{"formula": "amorphous SiO₂ with 4.1 OH/nm²", "case": "reaction O-H* + MoOCl4 → O-MoOCl3* + HCl at a full inhibitor layer of acetic acid (bound by AcOH + OH* → C2H3O2* + H2O; 3.4 per nm²), less one molecule per cell,, 1.45 nm² supercell", "xc": "r2SCAN+rVV10", "remark": "one patch of a glass that a learned potential made; the slab has a lower form", "reacting H–Cl bond distance at the saddle point [Å]": 1.49, "reacting Mo–O bond distance at the saddle point [Å]": 2.05, "reacting O–H bond distance at the saddle point [Å]": 1.30, "reacting Mo–Cl bond distance at the saddle point [Å]": 2.74}